Calculated properties

- amorphous GaZnO_x (Ga/Zn = 2/1), Zn atom (with a share of the trapped electrons; neighbours O at 1.91 and 1.96 Å; nearest metal Ga at 2.32 Å; 1.83 Å from the defect) at an O vacancy holding one H (charge -1; as H on metal; the missing O was bonded to 2 Ga and 1 Zn; nearest metals Ga at 1.4 Å, Zn at 1.8 Å, Ga at 2.2 Å, Ga at 3.1 Å and Ga at 3.2 Å): LAK ΔSCF on r²SCAN geometries (remark: not checked against measurements; a learned potential made the glass; metals trap two of the electrons; without the cell's charged background, about 0.2 eV higher per unit of positive charge) Zn 2p core-level binding energy shift relative to the Zn average in the defect-free film 0.30 eV
- initially bare α-Al2O3(0001), after replacing 2.9 O per nm² by S, reaction O(surface) + H2S(g) → S(surface) + H2O(g), periodic surface cell, 1.37 nm² in area: RPBE//r²SCAN+rVV10 (remark: not checked against measurements; a rebuilt layer, which a real surface needn't reach) integral reaction energy at this coverage, averaged from zero coverage 0.12 eV, average reaction energy from 0.7 per nm² to this coverage -0.40 eV
- Ge, vanadium interstitial defect, at the measured lattice, charge +1, spin 2, about Td symmetry, nucleus: Ge with 4 Ge at 2.45 to 2.51 Å and 1 V at 2.85 Å, 2.85 Å from the atom with the most spin, mean of 6 alike: DD-PBE0 on HSE06 geometries (remark: a mean over unlike nuclei or directions) local spin population from Voronoi analysis 0.071 electrons
- layered hexagonal (held flat) GaN with As on 4.17% of the anion sites, stress-free, Ga48N46As2 cell: HSE06 on r²SCAN+rVV10 geometries (remark: this method missed its lab check) calculated E$_{gap}$ (counting any defect levels) 2.2 eV
- atomic Cl adsorbed on Al/Cu-terminated θ-CuAl2(101): RPBE//rev-vdW-DF2 (remark: the same calculation in rev-vdW-DF2 missed its lab check on binding energies) Gibbs adsorption energy within the harmonic approximation at 200 °C and 10 Pa -2.45 eV, Gibbs adsorption energy within the harmonic approximation at 300 °C and 10 Pa -2.25 eV, Gibbs adsorption energy within the harmonic approximation at 400 °C and 10 Pa -2.05 eV
- amorphous oxide with a metal composition of In:Ga:Zn = 3:1:2, metal with a share of the trapped electrons at interstitial H (charge -1; with two electrons trapped on metals): LAK on r²SCAN geometries (remark: such values missed their lab check, which had only other elements; a learned potential made the glass; most sites may ionize in a larger cell; some sites aren't minima in HSE06; most sites include a lasting rearrangement of the glass; most sites are probably less stable than at charge +1) ¹¹⁵In NMR quadrupolar coupling magnitude abs(C_Q), averaged over 34 In sites 275 MHz, lowest absolute value of C_Q(¹¹⁵In) across 34 sites occupied by indium 94 MHz, highest absolute value of C_Q(¹¹⁵In) across 34 sites occupied by indium 427 MHz, ¹¹⁵In NQCC (C_Q) magnitude scatter (1σ, N = 34 In sites) 81 MHz, mean magnitude of the ¹¹⁵In quadrupolar coupling constant C_Q over the 16 sites coordinated by 4 O 269 MHz
- bilayer of a-HfO$_2$ on top of a-InGaZnO$_4$, O atom (bonded to 1 Ga at 1.79 Å, 1 Zn at 1.95 Å and 1 In at 2.23 Å; 2.7 Å from the defect's centre; 5.0 Å into the amorphous InGaZnO4 from the interface) at an O vacancy (charge +2; 6.3 Å into the amorphous InGaZnO4 from the interface) in a stack: HSE06 ΔSCF (remark: atoms' shifts narrowly missed their lab check; one small model of the interface; includes a wider rearrangement of the stack; atoms move off their sites) oxygen 1s binding energy minus its average over the interior of the amorphous InGaZnO$_4$ lacking the defect 0.09 eV
- gaseous SnHMe3, name: hydridotrimethyltin: binary-encounter-Bethe (BEB) theory on G0W0 levels//ωB97X-D3(BJ) (remark: not checked against measurements) electron-impact ionization rate constant (Maxwellian EEDF, T$_e$ = 2 eV) 3.7e-16 m³/s, electron-impact ionization rate constant (Maxwellian EEDF, T$_e$ = 3 eV) 3.2e-15 m³/s, electron-impact ionization rate constant (Maxwellian EEDF, T$_e$ = 5 eV) 2.1e-14 m³/s, electron-impact ionization rate constant (Maxwellian EEDF, T$_e$ = 10 eV) 1.1e-13 m³/s
- F interstitial in low-density amorphous InGaZnO$_4$ (5.24 g/cm³), averaged over sites: HSE06 + transition-state theory with r²SCAN prefactors (remark: a learned potential made the glass; not checked against measurements; a lower hop is often missed; one hop doesn't show how mobile it is) log10 of the lowest-barrier hop rate per second, charge -1, F moving to another site, at 100 °C 0.4, log10 of the lowest-barrier hop rate per second, charge -1, F moving to another site, at 250 °C 3.9, log10 of the lowest-barrier hop rate per second, charge -1, F moving to another site, at 400 °C 5.8
- amorphous In-Ga-Zn oxide (In:Ga:Zn = 1:3:6), Zn atom (bonded to 3 O and 1 H; to 4 O without the defect; 1.68 Å from the defect) at an O vacancy holding two H (charge +2; as one H on metal and a hydroxyl; the missing O was bonded to 4 Zn; nearest metals Zn at 1.8 Å, Zn at 2.1 Å, Zn at 2.7 Å, Zn at 2.9 Å and Ga at 3.5 Å): r²SCAN (remark: such values missed their lab check; a learned potential made the glass) ⁶⁷Zn quadrupolar coupling constant C_Q -10.8 MHz, quadrupole asymmetry parameter η 0.59
- superlattice built from repeated rutile TiO$_2$/HfO$_2$ (101) bilayers, alternating 1 and 3 cation planes, zero stress, space group Pc, ideal rutile axes: PBEsol on r²SCAN+rVV10 geometries (remark: not checked against measurements) mean Born effective charge Z*$_{aa}$ of Ti 5.26 e, average Ti Born charge Z* parallel to b 5.75 e, mean cc component of the Born effective charge tensor of Ti 5.79 e, mean Born effective charge Z*$_{aa}$ of Hf 5.41 e, average Hf Born charge Z* parallel to b 5.40 e, mean cc component of the Born effective charge tensor of Hf 6.62 e
- reaction Al(N(CH3)2)3* → Al(N(CH3)2)2* + N(CH3)2* on Al/Sc-terminated Al3Sc(111) precovered with 3.4 N(CH3)2 per nm², slab area 2.03 × 10⁻¹⁴ cm² per cell: rev-vdW-DF2 (remark: this method missed its lab check on clean surfaces' barriers; the layer rearranges into a higher form than its reference, and a lower one may exist; it binds differently on the clean surface) coverage-induced shift of the transition-state energy from its clean-surface value, both relative to the gas phase 1.52 eV
- GaN, complex of a Mg substitutional on Ga and an In substitutional on Ga, charge 0, spin 1/2, about C1 symmetry, nucleus: In with 4 N at 2.07 to 2.13 Å, part of the defect, 4.6 Å from the atom with the most spin: r²SCAN on HSE06 geometries (remark: may not be the lowest state of this charge; the cell is far too small for this state; sensitive to the k-mesh; the isotropic part lacks core polarization) ¹¹⁵In isotropic hyperfine constant -45.2 MHz, anisotropic ¹¹⁵In hyperfine interaction constant b (A∥ = a + 2b) 2.37 MHz
- Sr$_4$Ti$_3$O$_{10}$ in the Ruddlesden-Popper structure with 4 substitutional Pb on the Sr sublattice per 2-formula-unit cell, most stable configuration found, fully relaxed cell, P1 symmetry: r²SCAN+rVV10 (remark: not checked against measurements; its symmetry isn't settled) ECoN(Sr) 11.7, maximum Sr displacement from the ideal position 0.15 Å, average distance from Ti to its bonded neighbors 1.937 Å, shortest nearest-neighbour bond length at Ti sites 1.799 Å, ECoN(Ti) 5.5, maximum Ti displacement from the ideal position 0.19 Å
- (101) face of α-cristobalite (SiO$_2$) bearing 4.9 single silanols (≡Si–OH) per square nanometre, reaction O-H* + SiCl4 + NMe3 → O-SiCl3* + NMe3·HCl (first ligand exchange), simulation box cross-sectional area: 1.63 nm2: transition-state theory on rev-vdW-DF2//r²SCAN+rVV10 (remark: r2SCAN+rVV10 missed its lab check on barriers; a lower path may exist) base-10 log of the elementary-step rate constant, in s⁻¹, from the adsorbed initial state at 100 °C 1.6, base-10 log of the elementary-step rate constant, in s⁻¹, from the adsorbed initial state at 200 °C 3.6, base-10 log of the elementary-step rate constant, in s⁻¹, from the adsorbed initial state at 300 °C 4.9, base-10 log of the elementary-step rate constant, in s⁻¹, from the adsorbed initial state at 400 °C 5.9
- amorphous InGaO_x (In/Ga = 1/5), Ga atom (bonded to 5 O; 3.74 Å from the defect) at interstitial H (charge +1; as a hydroxyl; nearest metals Ga at 2.4 Å, Ga at 2.5 Å, Ga at 2.7 Å, Ga at 2.7 Å and In at 3.5 Å): LAK on r²SCAN geometries (remark: such values missed their lab check; a learned potential made the glass; includes a lasting rearrangement of the glass) ⁷¹Ga C_Q -23.2 MHz
- amorphous GaZnO_x (Ga/Zn = 5/1), O atom (bonded to 2 Ga and 1 Zn; 3.34 Å from the defect) at interstitial H (charge -1; as a hydroxyl; nearest metals Ga at 2.3 Å, Ga at 2.4 Å, Ga at 2.6 Å, Zn at 2.7 Å and Ga at 3.1 Å): r²SCAN (remark: not checked against measurements; a learned potential made the glass; metals trap two of the electrons; without the cell's charged background, about 0.2 eV higher per unit of positive charge; with the core hole its sign may differ) O 1s binding energy shift in the initial-state approximation, relative to the O mean in the pristine film -0.02 eV, initial-state O 1s core-level binding energy shift relative to the same atom in the defect-free structure 0.12 eV
- W2C (space group P-31m), Cr migration by the vacancy mechanism, on W's site, paired with a vacancy of W, rich limits set by the pure elements or spontaneous vacancies, ignoring other compounds: r²SCAN (remark: this method missed its lab check; diffusion in real samples may be far faster) Q with thermal equilibrium vacancies (W-rich limit) 4.03 eV, Q with thermal equilibrium vacancies (C-rich limit) 3.99 eV
- gaseous Pt(NH2)4F2: r²SCAN-D4//ωB97X-D3(BJ) (remark: spin-contaminated) relative energy of the triplet state (singlet taken as zero) 24.6 kJ/mol
- clean (11$\bar{2}$0) surface of InN, reaction Ga(CH3)3(g) → Ga(CH3)2* + CH3* (dissociative adsorption; Ga(CH3)2 goes to the N atom and CH3 to the In atom) at two bonded surface atoms (bare In and bare N), slab model with a 1.40 nm² lateral cell: ωB97M-V//r²SCAN+rVV10 (remark: not checked against measurements) adsorption energy before reaction, E(adsorbed) − E(separated) -2.04 eV, reaction energy ΔE, separated reactants → product -2.32 eV
- Ni at the Σ5 (310)[001] symmetric tilt grain boundary in fcc Al, most stable site, one solute atom per 1.01 nm²: r²SCAN (remark: may depend on the cell's size) minimum Ni-Al distance from the solute 2.38 Å, net atomic charge of the Ni solute (Bader) -3.89 e, volume of the Voronoi polyhedron around the Ni solute 12.2 Å^3
- bare Ni(111), etch step ClF3(g) → Cl (on 3 Ni) + 3 F (each on 3 Ni) (ClF3 breaking its Cl-F bond), 0.83 nm² cell: r²SCAN+rVV10 (remark: not checked against measurements) ΔE$_{rxn}$ (separated reactants → product) -10.41 eV
- Sb(N(CH$_3$)$_2$)2(SiH$_3$) + HN(CH$_3$)$_2$ product channel of the gas-phase Sb(N(CH$_3$)$_2$)3 + SiH$_4$ reaction: r²SCAN-D4//ωB97X-D3(BJ) (remark: not checked against measurements) Δ‡H at 298 K (singlet PES, referenced to separated reactants) 101.5 kJ/mol
- the reaction CCHCO* → CHC* + CO* on Pt(111): RPBE//rev-vdW-DF2 (remark: not checked against measurements) ΔE$_{rxn}$ (species adsorbed separately) 0.09 eV